DFT results

Compound; Space group; Case; Functional; Remark; Result
LiNbO3-type zinc metastannate; R3c, #161; Co incorporated on the Sn sublattice, 1-in-8 replacement; r²SCAN; -; "net spin magnetization integrated over the cell 5 μB; maximum spin magnetic moment on a single atom 3.178 μB"
BiAl2BO6; C2; -; LDA; doubtful: it includes the strain energy of another functional's geometry; enthalpy of formation -2.62 eV per atom
Hf5Zn3; P4/mmm, #123; (110)-oriented surface, d_slab = 11.3 Å; r²SCAN; -; "mean distance to the closest neighbouring atom 2.836 Å; film thickness t from the outermost nuclear positions 9.439 Å; shortest interatomic contact 2.774 Å"
Lu2S2Te; Immm, #71; (010)-oriented surface, d_slab = 10.4 Å; PBEsol; -; surface formation energy 0.45 J m⁻²
Y3Te2S2; C2/m, #12; -; PBEsol; -; "average DOS within approximately ±0.2 eV of the Fermi level 0.258 states/eV per atom; polycrystalline shear modulus in the Voigt-Reuss-Hill approximation 30.09 GPa; Young's modulus (Voigt–Reuss–Hill average) 76.47 GPa; ν_VRH 0.271; longitudinal sound velocity v_l (polycrystalline) 4.288 km s⁻¹; v_t (polycrystal) 2.405 km s⁻¹"
Ta2Co3Si; P63/mmc; -; r²SCAN; -; "cell parameter a 4.803 Å; c 7.501 Å"
Ca2RuIrSn4; Pm, #6; -; PBEsol; -; average DOS within approximately ±0.4 eV of the Fermi level 0.473 states/eV per atom
Ta4NbMo; Amm2, #38; -; r²SCAN; -; atomic volume 17.6 Å3/atom